{"compound": "a-In–Ga–Zn–O with cation ratio In:Ga:Zn = 1:1:4", "system": "O atom (bonded to 1 Ga and 3 Zn; to 1 In, 1 Ga and 2 Zn without the defect; 2.79 Å from the defect) at an O vacancy (charge +2; the missing O was bonded to 1 In, 1 Ga and 1 Zn; nearest metals Ga at 1.9 Å, In at 2.1 Å, Zn at 2.3 Å, Zn at 3.2 Å and Zn at 3.3 Å)", "method": "HSE06 on r2SCAN geometries", "remark": "such values missed their lab check; a learned potential made the glass; includes a lasting rearrangement of the glass", "¹⁷O quadrupolar coupling constant C_Q [MHz]": 2.22}